Computed values

Compound; Symmetry; System; Functional; Remark; Result
ZrTa2C2; Immm; (001) surface; r2SCAN meta-GGA; -; electron work function 2.57 eV
wurtsalt ZnZrN2; No. 156; -; r2SCANh; without LO-TO splitting; ω_max(Γ) 699 cm-1